Simulation summary

IGZO (InGaZnO4) in P2/m, Ag_{Ga} center, with its cations ordered, net spin 1 μB at charge +1 and 0 μB at charge 0
functional: DFT-r2SCAN
remark: one charge would lose its carrier to a band; depends on the cell's size; from an extrapolated curve; such values missed their lab check
lattice relaxation energy in charge state +1, starting from the relaxed structure of charge state 0: 0.28 eV
SHR in charge state +1, from the geometry of charge state 0: 4.7

zinc oxide (ZnO) in P63mc, substitutional Br solute on the O site at the (0001) deformation fault (I2), charge +1
functional: PBEsol on r2SCAN geometries
remark: not checked against measurements
dopant segregation energy at the site closest to the fault plane, taken from the side of the polar fault with the lower dopant energy, negative values meaning segregation is favored: -0.007 eV
dopant segregation energy at the most favorable site near the fault, taken from the side of the polar fault with the lower dopant energy, negative values meaning segregation is favored: -0.025 eV

gaseous TiH2Cl, name: chlorodihydridotitanium
functional: binary-encounter-Bethe (BEB) theory on Hartree-Fock orbitals with an ωB97M-V threshold
remark: not checked against measurements; Hartree-Fock's electronic state may differ from DFT's
ionization rate constant Kiz for Maxwellian electrons at Te = 2 eV: 3.1e-16 m³/s
ionization rate constant Kiz for Maxwellian electrons at Te = 3 eV: 2.3e-15 m³/s
ionization rate constant Kiz for Maxwellian electrons at Te = 5 eV: 1.4e-14 m³/s
ionization rate constant Kiz for Maxwellian electrons at Te = 10 eV: 6.4e-14 m³/s

Si4O5N2 on Si(001), N atom (bonded to 1 H at 1.03 Å and 3 Si at 1.80 to 1.83 Å; bonded to the added H; 1.9 Å into the amorphous Si4O5N2 from the interface) at interstitial H (charge +1; 1.7 Å into the amorphous Si4O5N2 from the interface) in a stack
functional: HSE06 ΔSCF
remark: atoms' shifts narrowly missed their lab check; one small model of the interface
change in the same atom's N 1s binding energy on introducing the defect: 2.92 eV

amorphous SiO2 with 4.1 OH per nm², tricarbonyl(trimethylenemethane)ruthenium adsorbed on a full inhibitor layer of trimethoxy(propyl)silane (bound by Si(nPr)(OMe)3 + H* → SiC5H13O2* + CH4O; 2.8 per nm²), less one molecule per cell,, 1.45 nm² cell, gas at 10 Pa
functional: transition-state theory on optB88-vdW//r2SCAN+rVV10
remark: not checked against measurements; one patch of a glass that a learned potential made; the slab has a lower form; with estimated vibrations
log10(equilibrium coverage) of the molecularly adsorbed species at 250 °C, as a fraction of sites and with reactions neglected: -4.0

4H-silicon carbide, Mn_{Si} center, 4H polytype, quasi-cubic (k) Si site, charge -2, 5 unpaired electrons, no free-carrier scattering, 1e20 defects/cm³, averaged over directions
functional: HSE06 (partly with r2SCAN force constants) + T-matrix and Boltzmann transport
remark: the same calculation in r2SCAN missed its lab check on dopants that give free carriers; the defect's scattering is probably a little low; leaves out scattering by the defect's spin or reorientation
κL (300 K, boundary MFP 20 nm): 25.5 W m-1 K-1
κL (300 K, boundary MFP 100 nm): 54.3 W m-1 K-1
κL (300 K, boundary MFP 1000 nm): 100 W m-1 K-1

a free-standing (111) film of 2 cation layers cut from polar orthorhombic (Pca21) HfO2, polar axis c, 1×2 cell, with 1 × (O²⁻ added on the positive face and O²⁻ taken off on the negative face) per 90 Å² cell, faces named by its polarization as cut
functional: r2SCAN+rVV10
remark: not checked against measurements; the film left that phase as it relaxed, and what it became depends on the search
mean M–(μ_2-O) bond distance on the face with negative bound charge: 1.97 Å
mean Bader charge on O atoms coordinated to 2 cations on the negatively poled surface: -1.25 e
mean M–(μ_3-O) bond distance on the face with negative bound charge: 2.12 Å
mean Bader charge on O atoms coordinated to 3 cations on the negatively poled surface: -1.33 e
mean M–(μ_4-O) bond distance on the face with negative bound charge: 2.21 Å
mean Bader charge on O atoms coordinated to 4 cations on the negatively poled surface: -1.36 e

S substituting for Si at the coincidence interface of tetragonal MoSi2(110) with Ti(0001), one solute atom per 0.71 nm², matched at 4:9 surface cells, rotated by 0.1°, Ti strained by 2.8% and 2.5%
functional: RPBE
remark: the same calculation in r2SCAN missed its lab check; an idealized interface, with no sites tried inside the Ti; a lower structure may exist; a lower, rearranged form isn't counted; the conductor would break within itself first
Rice-Wang change in cleavage work per impurity atom (negative when embrittling), impurity left on the Ti side of the cleaved interface: -2.48 eV

HZO (HfZrO4) in Pc, V_{O}-V_{Zr} complex, polar orthorhombic phase, Hf and Zr in alternate (001) planes, charge -3, spin 1/2, on the O site with 1 Hf and 2 Zr at a mean 2.11 Å, about C1 symmetry, nucleus: Hf with 7 O at 2.04 to 2.25 Å, 6.07 Å from the atom with the most spin
functional: DFT-HSE06
remark: the isotropic part lacks core polarization
isotropic component of the ¹⁷⁷Hf hyperfine tensor: 9.63 MHz
¹⁷⁷Hf anisotropic hyperfine parameter b (A∥ = a + 2b): 0.26 MHz

the aqueous equilibrium [MoO2Cl2(H2O)2] ⇌ [MoO2Cl2(OH)(H2O)]⁻ + H⁺
functional: PBE0-D3(BJ)/SMD//B3LYP-D4 with no outer waters and a literature proton hydration energy
remark: the same calculation in ωB97M-V/SMD missed its lab check; the method's mean absolute error on like measurements is 4.1 log units
acid ionization constant (pK_a) at 25 °C: 0.8

bare Cu(111), one impact of a neutral 5 eV Cl atom, incident along the normal, aimed at a point 0.1 Å from the highest Cu atom, on a line that passes 0.10 Å from Cu at the top and 1.36 Å from Cu 2.1 Å below the top, slab at 0 K, depths below the host's highest atom, negative above it
functional: r2SCAN molecular dynamics
remark: one trajectory, not a mean
distance of the incident particle from the nearest target atom 102.3 fs into the simulation: 3.30 Å
distance of the incident particle from the nearest target atom 142.5 fs into the simulation: 3.05 Å
distance of the incident particle from the nearest target atom 172.9 fs into the simulation: 2.48 Å
distance of the incident particle from the nearest target atom 198.4 fs into the simulation: 1.88 Å
distance of the incident particle from the nearest target atom 242.8 fs into the simulation: 2.69 Å
distance of the incident particle from the nearest target atom 283 fs into the simulation: 2.43 Å

bixbyite indium oxide in Ia-3, B_{i} center, charge +3, no free-carrier scattering, 1e20 defects/cm³
functional: PBEsol (partly with r2SCAN force constants) + T-matrix and Boltzmann transport
remark: the same calculation in r2SCAN missed its lab check on dopants that give free carriers; the defect's scattering is probably a little low
κ_lat at 300 K with defect-induced IFC changes alone (defect mass set to zero): 9.23 W m-1 K-1

polar Pca2₁ ZrO2 containing Be on 3.12% of cation sites together with compensating O-site vacancies on 1.56% of O sites, (111) film at 0% biaxial strain, one quasi-random Zr31BeO63 cell
functional: r2SCAN+rVV10
average dynamical charge of Be, Born (transverse): 1.99 e
average dynamical charge of Zr, Born (transverse): 5.36 e
average dynamical charge of O, Born (transverse): -2.67 e

orthorhombic copper germanium selenide, r2SCAN structure, axes a < c < b
functional: DFT-PBEsol
remark: it has a gap, or nearly one, in some functional, so may be no metal
product of bulk resistivity and electron mean free path for current along a, with constant mean free path: 60.6 ×10⁻¹⁶ Ω m²
(ρ₀λ)_b, constant mean free path: 199 ×10⁻¹⁶ Ω m²
ρ₀λ product along c (constant mean free path approximation): 108 ×10⁻¹⁶ Ω m²
product of bulk resistivity and electron mean free path ρ0λ (constant λ, conductivity averaged over directions): 97.5 ×10⁻¹⁶ Ω m²

Mo(NH2)F3* → Mo(NH)F3* + H* on the Mo/N-terminated β-Mo2N(001) surface
functional: r2SCAN+rVV10//rev-vdW-DF2
remark: this method puts whole depositions too far uphill; may include the slab's own magnetism
ΔE of reaction with adsorbates at infinite separation: 0.12 eV

ruthenium (Ru) in P63/mmc, substrate-free layer, 0.64 nm thick, parallel to the (0001) plane, 3 atomic layers, with 7.9 O atoms/nm² adsorbed in an ordered layer on the top face
functional: DFT-r2SCAN
remark: this method missed its lab check on elements' work functions
electron work function W, mean of the top and bottom sides: 5.32 eV

formation of WH(O)(SiH3O)Cl2 from WO2Cl2 and SiH4 via gas-phase addition
functional: ωB97M-V//ωB97X-D3(BJ)
quantum tunnelling correction factor at 100 °C from the Eckart model for the highest transition state: 1.1
quantum tunnelling correction factor at 200 °C from the Eckart model for the highest transition state: 1
quantum tunnelling correction factor at 300 °C from the Eckart model for the highest transition state: 1
quantum tunnelling correction factor at 400 °C from the Eckart model for the highest transition state: 1

bare Rh(111), intact adsorbed dicobalt hexacarbonyl tert-butylacetylene, coverage 1.01 per nm²
functional: r2SCAN on r2SCAN+rVV10 geometries
remark: at best metastable, as a reacted form is lower
Φ_(surface+adsorbate): 4.57 eV

ZnO:Se (P63mc, [Se] = 2.6×10²¹ cm⁻³, 6.25% of O sites), periodic array of neutral dopants, at the undoped r2SCAN lattice, no spin-orbit coupling
functional: LAK on r2SCAN geometries
remark: not checked against measurements
doped-to-undoped conduction band velocity ratio at the filling level for one electron per dopant, corrected for supercell band folding: 1.02
unfolded conduction-band spectral weight at the Fermi level expected for one electron per dopant: 89 %
contribution of selenium orbitals to the conduction band at the hypothetical Fermi surface for one electron per dopant: 2.9 %
conduction-band character from the original atom on the dopant site before substitution, at the one-electron-per-dopant Fermi level: 3.5 %

low-k organosilicate glass (SiCOH) with a 2:3 CH3:Si ratio (Si27C18O45H54 supercell), one HCl molecule, at one cell's bottleneck, centred 2.34 Å from the nearest atom of the undisturbed glass, closest contact H to H 1.97 Å
functional: transition-state theory on r2SCAN+rVV10
remark: not checked against measurements; the glass is a bond-switching model; one of the path's saddles is unconfirmed, so the barrier may be too low; a lower path may be missing; the top is approximate, as no saddle converged; uncertain by an order of magnitude or more; a real film may be far more permeable
log10 permeability coefficient (mol m⁻¹ s⁻¹ Pa⁻¹) for that cell at 200 °C, dilute gas: -13.6
log10 permeability coefficient (mol m⁻¹ s⁻¹ Pa⁻¹) for that cell at 400 °C, dilute gas: -13.6

GaN(0001), with OH on three in four of the top Ga atoms and H2O on the rest, reaction O-H* + Hf(NMe2)4 → O-Hf(NMe2)3* + HNMe2 (first ligand exchange), 1.05 nm² cell
functional: r2SCAN+rVV10
remark: the polar slab has an unscreened field
ΔE_ZPE of the intrinsic activation barrier (adsorbed state → TS): -0.10 eV
ΔZPE of the transition state relative to the separated reactants: -0.05 eV
ZPE(adsorbed state before reaction) − ZPE(separated reactants): 0.04 eV

a-Si2N2O (NH2: 1.7 nm⁻², OH: 3.4 nm⁻², NH: 3.4 nm⁻²), reaction N-H* + Si2H6 → N-SiH2(SiH3)* + H2, 1.18 nm² cell, gas at 10 Pa
functional: transition-state theory on r2SCAN+rVV10
remark: this method missed its lab check on sticking probabilities; its edge-sharing tetrahedra may be unusually reactive; one patch of a glass that a learned potential made; the slab has a lower form; with estimated vibrations
log10 of the forward prefactor in s⁻¹ at 250 °C, with the adsorbed state as the initial state: 10.9
log10 of the first-order rate constant for reaction of the adsorbed species, in s⁻¹, at 250 °C: -3.4

rhombohedral antimony telluride in R-3m, Ga_{Sb} center
functional: r2SCAN+rVV10
QTAIM charge of the Ga atom with the defect in the 0 charge state: 0.63 e
QTAIM charge of the Ga atom with the defect in the -1 charge state: 0.52 e
QTAIM charge of the Ga atom with the defect in the -2 charge state: 0.41 e

EtCOOH adsorbed on Si(100)-(2×1), with one OH and one H on each dimer, and every OH on the same side of the row, coverage 0.85 per nm², intact
functional: r2SCAN+rVV10
remark: at best metastable, as a reacted form is lower in r2SCAN+rVV10
Bader charge on the adsorbate (net, positive for electron loss): -0.02 e
vacuum level shift ΔE_vac due to adsorption: -0.14 eV

bixbyite In2O3(001) capped with amorphous Al2O3, Al atom (bonded to 5 O at 1.84 to 1.96 Å; 5.8 Å into the amorphous Al2O3 from the interface) in a stack
functional: r2SCAN ΔSCF on HSE06 geometries
remark: atoms' shifts narrowly missed their lab check; one small model of the interface; the frozen core made Al's shifts 12% off in test molecules
Al 2p XPS peak shift towards higher binding energy from the average position inside the amorphous Al2O3: 1.06 eV

CH3CH2CH2CH2 adsorbed on Al/Sc-terminated Al3Sc(111)
functional: optB88-vdW//rev-vdW-DF2
remark: the same calculation in rev-vdW-DF2 missed its lab check
formation energy referenced to gas-phase CH4 and H2: 2.00 eV

isolated slab with 5 metal-atom layers built from bulk ferroelectric Pca21 ZrO2 in the (111) orientation, polar axis c, at +1.5% biaxial strain, bare
functional: r2SCAN+rVV10
remark: not checked against measurements
bulk energy change from the unstrained monoclinic (P21/c) phase to the parent crystal at the slab's strain: 51.1 meV per cation
vacuum level offset ΔE_vac (positive polar face minus negative polar face): -1.18 eV

O vacancy in the vicinity of the a-InGaZn4O7/a-Al2O3 interface, 0.1 Å into the amorphous Al2O3 from interface 1, total charge +2, reaction: H in the O vacancy + H on a nearby anion → the vacancy + H2
functional: DFT-r2SCAN
remark: one path at one site in one model; an end point may not be fully relaxed; more than one step, with one saddle converged; the path dips below its start; only H's modes are counted; not checked against measurements
ZPE correction to the forward barrier (H): -0.137 eV
zero-point vibrational energy (ZPVE) correction to the forward barrier height, deuterium case: -0.097 eV
zero-point energy correction to the reverse barrier for hydrogen: -0.093 eV
zero-point energy correction to the reverse barrier for deuterium: -0.066 eV
ZPE(final state) − ZPE(initial state), H isotope: -0.044 eV
zero-point energy contribution to ΔE of reaction, with deuterium: -0.031 eV

gaseous Zn(C2H5)Br
functional: ωB97X-D3(BJ)
total dipole moment: 2.51 D

amorphous HfSiO4, reaction Hf-O + H2O → Hf-OH + H-O of one molecule with one Hf-O bond, at one 2.01 Å bond picked for a low transition state, with the attacked Hf bonded to 6 O, and the leaving O to 1 Si and 1 Hf at an angle of 103° to the bond
functional: PBE0-D3(BJ) on r2SCAN+rVV10 geometries
remark: a learned potential made the glass; the attacked bond doesn't fully break
calculated zone-center band gap of the transition-state supercell: 6.66 eV
calculated cell bandgap at the Γ point after the reaction: 6.64 eV

CH3NH2 adsorbed on Si-terminated NiSi2(111)
functional: detailed balance with unit sticking on optB88-vdW//rev-vdW-DF2
remark: the same calculation in rev-vdW-DF2 missed its lab check on binding energies
lg(k_des/s⁻¹) at T = 200 °C: 6.1
lg(k_des/s⁻¹) at T = 300 °C: 7.8
lg(k_des/s⁻¹) at T = 400 °C: 9.1

3C-SiC:B (F-43m, [B] = 3.0×10²¹ cm⁻³, 6.25% of C sites), periodic array of neutral dopants, at the undoped r2SCAN lattice, no spin-orbit coupling
functional: LAK on r2SCAN geometries
remark: not checked against measurements
valence-band shift ΔEv relative to the undoped crystal, aligned at the host cores: 0.475 eV
spectral weight retained by the valence band edge: 74 %
B character at the top of the valence band: 17 %
dopant-induced CB edge shift (host-core reference): 0.129 eV
retained spectral weight at the conduction band minimum (CBM): 99 %
B contribution to the conduction band minimum: 1.8 %